Computed values

cubic SiC in F-43m, N on C's site at the antiphase boundary on (110), after sliding sideways from the ideal structure, charge +1 by r2SCAN (remark: not checked against measurements; the reference site may not be converged) -> segregation energy at the site closest to the fault plane (negative = bound) 0.723 eV, segregation energy at the lowest-energy site near the fault (negative = bound) -0.057 eV
hexagonal Ru in P63/mmc, Mg on Ru's site at the coherent twin boundary on (10-11) by r2SCAN (remark: not checked against measurements) -> ΔE_seg (smaller-volume site in the fault plane, negative = segregation favored) -0.163 eV, segregation energy at the lowest-energy site near the fault (negative = bound) -0.193 eV
Ge in Fd-3m, interstitial Fe at the extrinsic stacking fault on (111), charge 0 by PBEsol on rescaled r²SCAN geometries (VASP) (remark: not checked against measurements; the reference site may not be converged) -> segregation energy at the most favorable site in or next to the fault (negative if bound) -0.169 eV
cubic Rh in Fm-3m, Ta on Rh's site at the intrinsic stacking fault on (111) by PBEsol on r²SCAN geometries (remark: not checked against measurements) -> segregation energy at the site closest to the fault plane (negative = bound) -0.176 eV
cubic ZnSe in F-43m, Mg on Zn's site at the coherent twin boundary on (111), a rotation twin, charge 0 by HSE06 on r²SCAN geometries (remark: not checked against measurements) -> segregation energy at the site closest to the fault plane (negative = bound) -0.009 eV, segregation energy at the lowest-energy site near the fault (negative = bound) -0.013 eV
cubic Mo in Im-3m, Ru on Mo's site at the top of the slip by 1/2[1-11] on (110) by RPBE on r²SCAN geometries (remark: not checked against measurements) -> segregation energy at the site closest to the fault plane (negative = bound) -0.510 eV
cubic Pt in Fm-3m, Sn on Pt's site at the coherent twin boundary on (111) by r2SCAN (remark: not checked against measurements) -> segregation energy at the site closest to the fault plane (negative = bound) -0.053 eV, segregation energy at the lowest-energy site near the fault (negative = bound) -0.062 eV
cubic InSb in F-43m, interstitial Na at the intrinsic stacking fault on (111), charge +1 by HSE06 on r²SCAN geometries (VASP) (remark: not checked against measurements; uncertain by about 0.005 eV from the potential step across the fault) -> minimum segregation energy over sites in the planar fault, for the side of the polar fault on which the defect has the lower energy, negative if bound to the fault -0.215 eV
cubic Ir in Fm-3m, Pb on Ir's site at the coherent twin boundary on (111) by r2SCAN (remark: not checked against measurements) -> segregation energy at the site closest to the fault plane (negative = bound) -0.114 eV
Si in Fd-3m, Al on Si's site at the intrinsic stacking fault on (111), charge -1 by HSE06 on r²SCAN geometries (VASP) (remark: not checked against measurements) -> segregation energy at the site closest to the fault plane (negative = bound) -0.053 eV
cubic Cu in Fm-3m, Be on Cu's site at the top of the slip by 1/6[11-2] on (111) by RPBE on r²SCAN geometries (remark: not checked against measurements) -> segregation energy at the site closest to the fault plane (negative = bound) -0.013 eV
hexagonal GaN in P63mc, S on N's site at the inversion domain boundary of the type IDB* on (10-10), charge +1 by HSE06 on r²SCAN geometries (remark: not checked against measurements) -> segregation energy at the site closest to the fault plane (negative = bound) 0.051 eV, segregation energy at the lowest-energy site near the fault (negative = bound) -0.068 eV
hexagonal AlN in P63mc, interstitial H at the inversion domain boundary of the type IDB* on (10-10), charge +1 by r2SCAN (remark: not checked against measurements) -> segregation energy for the most stable site in the planar fault, with negative values meaning binding -0.516 eV
cubic ScAl3 in Pm-3m, Cu on Sc's site at the superlattice intrinsic stacking fault on (111), with a shift of 1/3[-1-12] by PBEsol on r²SCAN geometries (remark: not checked against measurements; a lower structure may be missing) -> segregation energy at the site closest to the fault plane (negative = bound) -0.422 eV
substitutional Sn at the Co site 0.9 Å below the Co/Si-terminated CoSi(100) surface, Sn relaxes off the site by rev-vdW-DF2 (remark: this method missed its lab check on pure metals) -> segregation energy ΔE_seg referenced to a like site 4.3 Å beneath the surface (negative values favour this site) -4.35 eV